Compound	Space group	Case	Theory	Result
Li₄SrSb₂	R-3m	+4.5% shear strain between [1-100] and [0001]	PET-OMat-S (machine-learned potential)	elastic strain energy 2.723 meV atom⁻¹; τ 0.807 GPa
Sb2O3	P21/c	-1.2% biaxial strain in the (010) plane	PET-OMat-S+D3(BJ) (machine-learned potential)	elastic strain energy 1.578 meV atom⁻¹; average in-plane normal stress (+ tensile, − compressive) -1.316 GPa
GaAl₂As₂Sb	I-4m2	+2.25% uniaxial strain along [100], other dimensions held	PET-OMat-S (machine-learned potential)	elastic strain energy 4.301 meV atom⁻¹; uniaxial tensile stress (negative in compression) 2.331 GPa
Ga2Se3	I41md	+2.4% biaxial strain in the (001) plane, other dimensions held	r²SCAN	elastic strain energy 7.939 meV atom⁻¹; average in-plane normal stress (+ tensile, − compressive) 1.786 GPa
GaAl₂As₃	P3m1	+1% biaxial strain in the (10-10) plane	GFN1-xTB (tight binding)	elastic strain energy 1.541 meV atom⁻¹; average in-plane normal stress (+ tensile, − compressive) 1.084 GPa
InGa₃P₂As₂	R3m	+1.12% shear strain between [0001] and [1-100]	GGA-PBEsol	elastic strain energy 0.319 meV atom⁻¹; τ 0.404 GPa
Co₄Al₃Ge	P4/mmm	-3% biaxial strain in the (001) plane	MACE-MPA-0 (machine-learned potential)	elastic strain energy 18.92 meV atom⁻¹; average in-plane normal stress (+ tensile, − compressive) -8.349 GPa
SnGeSSe	R3m	+1.5% biaxial strain in the (0001) plane	r²SCAN	elastic strain energy 2.291 meV atom⁻¹; average in-plane normal stress (+ tensile, − compressive) 1.036 GPa
2H-ScCuO2	P63/mmc	-3% uniaxial strain along [1-100], other dimensions held	r2SCAN+D3(BJ)-ATM	elastic strain energy 8.387 meV atom⁻¹; uniaxial tensile stress (negative in compression) -7.233 GPa
Hg₂Zn₃Se₄Te	R3m	-1% biaxial strain in the (0001) plane	r²SCAN	elastic strain energy 1.618 meV atom⁻¹; average in-plane normal stress (+ tensile, − compressive) -0.986 GPa
Ba2ZrTiO6	Fm-3m	-1.5% uniaxial strain along [111]	r²SCAN	elastic strain energy 2.636 meV atom⁻¹; uniaxial tensile stress (negative in compression) -4.118 GPa
InGa₇Se₆S₂	P3m1	+1% uniaxial strain along [11-20]	r2SCAN+D3(BJ)	elastic strain energy 0.696 meV atom⁻¹; uniaxial tensile stress (negative in compression) 0.892 GPa
MgBe5S2Te4	P3m1	+1.5% uniaxial strain along [0001]	r2SCAN+SOC	elastic strain energy 1.948 meV atom⁻¹; uniaxial tensile stress (negative in compression) 1.935 GPa
Cs4Cu4Te3Se	Cm	-4.5% uniaxial strain along [100]	PBEsol+D3	elastic strain energy 4.832 meV atom⁻¹; uniaxial tensile stress (negative in compression) -0.865 GPa
SnHgS₂	P3m1	+0.5% uniaxial strain along [11-20]	HSE	elastic strain energy 0.167 meV atom⁻¹; uniaxial tensile stress (negative in compression) 0.348 GPa
Mg3ZnO4	P-6m2	+1.5% biaxial strain in the (0001) plane	LAK	elastic strain energy 3.607 meV atom⁻¹; average in-plane normal stress (+ tensile, − compressive) 3.545 GPa
Ta3Nb3As3Sb2P	C2	-0.75% biaxial strain in the (001) plane	r²SCAN	elastic strain energy 2.487 meV atom⁻¹; average in-plane normal stress (+ tensile, − compressive) -2.924 GPa
In2SnS	I-42d	+0.75% biaxial strain in the (001) plane	DFT-LDA	elastic strain energy 0.435 meV atom⁻¹; average in-plane normal stress (+ tensile, − compressive) 0.368 GPa
Cu₂SiO₃	Cmc2₁	-1.6% biaxial strain in the (100) plane	PET-MAD-S 1.6+D3(BJ) (machine-learned potential)	elastic strain energy 2.308 meV atom⁻¹; average in-plane normal stress (+ tensile, − compressive) -1.599 GPa
tetragonal BaO2	I4/mmm	+1.5% uniaxial strain along [110]	r²SCAN	elastic strain energy 1.306 meV atom⁻¹; uniaxial tensile stress (negative in compression) 1.869 GPa
3R-MoS₂	-	-1.5% uniaxial strain along [11-20]	SevenNet-0+D3(BJ) (machine-learned potential)	elastic strain energy 1.881 meV atom⁻¹; uniaxial tensile stress (negative in compression) -2.377 GPa
La₂InGa₃Al₄	Amm2	+0.8% uniaxial strain along [001]	SevenNet-l3i5 (machine-learned potential)	elastic strain energy 0.224 meV atom⁻¹; uniaxial tensile stress (negative in compression) 0.414 GPa
In₂NP	P3m1	+1.5% biaxial strain in the (0001) plane, other dimensions held	HSEsol	elastic strain energy 5.963 meV atom⁻¹; average in-plane normal stress (+ tensile, − compressive) 3.106 GPa
In₂AlGaAs₂Sb₂	Pm	-1.5% biaxial strain in the (001) plane	GGA-PBEsol	elastic strain energy 3.951 meV atom⁻¹; average in-plane normal stress (+ tensile, − compressive) -1.495 GPa
Ba₂N₂Br	C2/c	-2.4% uniaxial strain along [100], other dimensions held	PET-MAD-S 1.6 (machine-learned potential)	elastic strain energy 2.703 meV atom⁻¹; uniaxial tensile stress (negative in compression) -1.463 GPa
ZrSn2S4Se2	P3m1	+3% uniaxial strain along [11-20], other dimensions held	MACE-MPA-0+D3(BJ) (machine-learned potential)	elastic strain energy 7.507 meV atom⁻¹; uniaxial tensile stress (negative in compression) 3.344 GPa
zircon (ZrSiO₄)	-	+4.5% biaxial strain in the (110) plane, other dimensions held	vdW-DF-C09	elastic strain energy 66.46 meV atom⁻¹; average in-plane normal stress (+ tensile, − compressive) 19.58 GPa
Ca4Bi2O	I4/mmm	+4.5% shear strain between [100] and [001]	r2SCAN+D3(BJ)-ATM	elastic strain energy 4.684 meV atom⁻¹; τ 1.277 GPa
t-LaNbO₄	-	+1.6% biaxial strain in the (001) plane	r²SCAN	elastic strain energy 5.459 meV atom⁻¹; average in-plane normal stress (+ tensile, − compressive) 3.750 GPa
galena (PbS)	Fm-3m	+1.5% uniaxial strain along [110]	DFT-LDA	elastic strain energy 1.132 meV atom⁻¹; uniaxial tensile stress (negative in compression) 0.988 GPa
NaAg₃ZrSe₄	P-43m	+2% biaxial strain in the (111) plane	DFT-LDA	elastic strain energy 2.224 meV atom⁻¹; average in-plane normal stress (+ tensile, − compressive) 0.690 GPa
Mg₃V₂O₈	Cmce	-1% biaxial strain in the (001) plane	r²SCAN	elastic strain energy 1.644 meV atom⁻¹; average in-plane normal stress (+ tensile, − compressive) -2.432 GPa